formula & symmetry & system & functional & remark & mean electron effective mass [electron masses] \\
\hline
AgH$_{3}$K & I4/mmm & - & vdW-DF2 & - & 0.26 \\
Cs$_{2}$InSb & P2$_{1}$/m & +0.5% axial strain in the [010] direction & DFT-PBEsol & doubtful: the gap is so narrow that the bands may be inverted & 0.55 \\
C$_{6}$H$_{8}$Cl$_{2}$N$_{2}$Pd & P2/c & - & DFT-PBEsol & - & 1.71 \\
N & P42/mnm & at 4 GPa & MVS & - & 0.95 \\
AgBrCaTe & R$\bar{3}$m & fixed CaAgTeI cell & r2SCAN+D3(BJ) & - & 0.32 \\
Hg$_{2}$MgTe$_{6}$Zn$_{3}$ & C2 & +1.6% biaxial strain in (001), no Poisson relaxation & DFT-PBEsol & - & 0.05 \\
WOBr4 & I4 & -0.75% biaxial strain in the (001) plane & r2SCAN+rVV10 & - & 0.94 \\
ScOF (scandium oxyfluoride) & Pmmn & - & vdW-DF & doubtful & 1.94 \\